a-C:H with a hydrogen content of 36 at.% (simulation cell C<sub>96</sub>H<sub>54</sub>), reaction C=C + HCl → C(Cl)-CH of one molecule with one C=C bond, at one 1.34 Å bond picked for a low transition state, with the attacked C bonded to 3 C, and the double bond's other C to 1 H and 2 C at angles of 119° and 126° to the bond, with the molecule beside it, before it reacts by r2SCAN+rVV10 (remark: the glass is a bond-switching model) -> distance from the attacked C to the double bond's other C 1.35 Å, internuclear distance r between the attacked carbon and the chlorine of the attacking molecule 3.22 angstrom, d(Cl_molecule–H_transferred) 1.33 angstrom, distance from the double bond's other C to the transferred H 1.85 Å